Computed values

Task: estimate the r²SCAN+rVV10 result for Cs2S2O6 (P63mc).
Answer: density 3.68 g/cm³, energy above competing phases 21 meV/atom and cohesive energy 4.31 eV/atom
In experiments on Cs2S2O6 (hexagonal K1_2, P6322), the density is 3.49 g/cm³.

Q: What does PBE0 give for Sr2Br3F13 (P-1)?
A: The energy of formation is -1.91 eV per atom.

Q: What does r2SCAN give for ZnInAl3As4Se (R3m) (temperature: 300)?
A: The lattice thermal conductivity in its best direction at 300 K by the Boltzmann equation in r2SCAN is 19.01 W/(m K), the mean lattice thermal conductivity with one isotope of each element at 300 K by the Boltzmann equation in r2SCAN is 15.62 W/(m K), the share of the heat-carrying phonons' scattering that is by four-phonon collisions at 300 K by the Boltzmann equation in r2SCAN is 13.4 %, the free path beyond which half of the heat is carried at 300 K by the Boltzmann equation in r2SCAN is 89.9 nm, the lattice thermal conductivity along a at 300 K by the Boltzmann equation in r2SCAN is 19.01 W/(m K) and the lattice thermal conductivity along b at 300 K by the Boltzmann equation in r2SCAN is 19.01 W/(m K).

Q: What does HSE06 give for Sc2TeSe2 (Immm) (temperature: 300)?
A: The lattice thermal conductivity in its best direction at 300 K by the Boltzmann equation in HSE06 is 6.80 W/(m K), the mean lattice thermal conductivity with one isotope of each element at 300 K by the Boltzmann equation in HSE06 is 5.86 W/(m K), the share of the heat-carrying phonons' scattering that is by four-phonon collisions at 300 K by the Boltzmann equation in HSE06 is 16.0 %, the free path beyond which half of the heat is carried at 300 K by the Boltzmann equation in HSE06 is 28.3 nm, the lattice thermal conductivity along a at 300 K by the Boltzmann equation in HSE06 is 6.80 W/(m K) and the lattice thermal conductivity along b at 300 K by the Boltzmann equation in HSE06 is 6.63 W/(m K).